DFT results

Within r²SCAN, HfZnAsN (space group Pmmn) is found to have a net magnetization of 0.0 Bohr magnetons per atom.

Lu$_2$ScSi$_2$ (space group P4/mbm) was studied in r²SCAN, where its net magnetization equals 0.1 Bohr magnetons per atom.

Tl$_7$Ru$_8$O$_{28}$ (space group R$\bar{3}$m) was studied in r²SCAN (remark: the magnetic order is undecided), where its net magnetization equals 0.0 Bohr magnetons per atom.

Pt$_3$Te (space group I4/mmm) was studied in r2SCAN+rVV10, where its net magnetization equals 0.0 Bohr magnetons per atom.

BaIn$_2$Te$_2$ (space group Pmm2) was studied in r2SCAN+rVV10, where its net magnetization equals 0.0 Bohr magnetons per atom.

La$_2$TeO$_6$ (lanthanum orthotellurate) (space group P2$_1$2$_1$2$_1$) was studied in r²SCAN, where its net magnetization equals 0.0 Bohr magnetons per atom.

Within r2SCAN+rVV10, Zn$_4$N$_2$ClF (space group I$\bar{4}$2m) is found to have a net magnetization of 0.0 Bohr magnetons per atom.

Within r2SCAN+U, HgCrO4 (space group P21/c) is found to have a net magnetization of 0.0 Bohr magnetons per atom.

TlIn$_7$P$_8$ (space group F$\bar{4}$3m) was studied in r2SCAN+rVV10, where its net magnetization equals 0.0 Bohr magnetons per atom.

Within GGA-PBEsol, U$_5$Ge$_3$ (space group I4/mcm) is found to have a net magnetization of 0.0 Bohr magnetons per atom.

RhInSb (space group F$\bar{4}$3m) was studied in r²SCAN, where its net magnetization equals 0.0 Bohr magnetons per atom.

AgTaTeO6 (space group P2/c) was studied in r²SCAN, where its net magnetization equals 0.0 Bohr magnetons per atom.

MgFeO2 (space group I41/amd) was studied in HSE, where its net magnetization equals 0.0 Bohr magnetons per atom.

Within r2SCAN+rVV10, BaLaYSnOS (space group P4/mmm) is found to have a net magnetization of 0.0 Bohr magnetons per atom.

ZrGa$_3$ (space group Pm$\bar{3}$m) was studied in r²SCAN, where its net magnetization equals 0.0 Bohr magnetons per atom.

Within SCAN, YMnSi (space group P4/nmm) is found to have a net magnetization of 0.0 Bohr magnetons per atom.

Rb3LiHf11Te24 (space group P-1) was studied in r2SCAN+rVV10, where its net magnetization equals 0.0 Bohr magnetons per atom.

Within r²SCAN, LiMgCuAl (space group I-4m2) is found to have a net magnetization of 0.0 Bohr magnetons per atom.

Within HSE, ordered CdTe$_{0.5}$S$_{0.5}$ (space group P$\bar{4}$m2) is found to have a net magnetization of 0.0 Bohr magnetons per atom.

Within HSE, ordered In$_{0.75}$Al$_{0.25}$As (space group R3m) is found to have a net magnetization of 0.0 Bohr magnetons per atom.

Within r²SCAN, W3AlB3 (space group Cmcm) is found to have a net magnetization of 0.0 Bohr magnetons per atom.

La$_2$AlO$_4$ (space group I4/mmm) was studied in r²SCAN, where its net magnetization equals 0.0 Bohr magnetons per atom.

Within r2SCANh, CuZn$_{23}$O$_{24}$ (space group Cmmm) (remark: the magnetic order is undecided) is found to have a net magnetization of 0.0 Bohr magnetons per atom.

TaW$_7$ (space group Im$\bar{3}$m) was studied in r²SCAN, where its net magnetization equals 0.0 Bohr magnetons per atom.

ordered TaIrGe$_{0.5}$Si$_{0.5}$ (space group P$\bar{4}$m2) was studied in r²SCAN, where its net magnetization equals 0.0 Bohr magnetons per atom.

Within r²SCAN, RePt (space group R$\bar{3}$m) is found to have a net magnetization of 0.0 Bohr magnetons per atom.

MnIn$_{31}$As$_{31}$Se (space group Cm) was studied in r2SCAN+rVV10, where its net magnetization equals 0.0 Bohr magnetons per atom.

Within r²SCAN, LiCuSnS3 (space group Cc) is found to have a net magnetization of 0.0 Bohr magnetons per atom.

Li$_2$ZnOsO$_6$ (space group R3) was studied in r2SCAN+rVV10, where its net magnetization equals 0.0 Bohr magnetons per atom.

La2MnHfO6 (space group P21/c) was studied in r2SCAN+U, where its net magnetization equals 0.0 Bohr magnetons per atom.

Within r2SCANh, Ca$_{11}$ZrC$_{24}$ (space group C2/m) is found to have a net magnetization of 0.0 Bohr magnetons per atom.

Within r²SCAN, Zr$_2$Ti$_6$N$_7$ (space group Fm$\bar{3}$m) is found to have a net magnetization of 0.0 Bohr magnetons per atom.